crystal, symmetry, case, functional, remark, ⟨d_NN⟩ [Å], slab thickness d between the centres of the outermost atoms [Å], shortest interatomic contact [Å]
CrRu2Si, Fm-3m, "(110) surface, 6.2 Å film", GGA-PBEsol, not the ground state, 2.485, 4.221, 2.436
HfTaNbC3, I4mm, "(110) surface, 4.5 Å film", GGA-PBE, -, 2.184, 2.338, 2.140
Cd2SeTe, P3m1, "(11-20) surface, 4.5 Å film", GGA-PBE, -, 2.645, 2.986, 2.597
Al1 As3 Ga2, "Cm, #8", "(010) face, 18.1 Å film", GGA-PBEsol, -, 2.453, 16.59, 2.428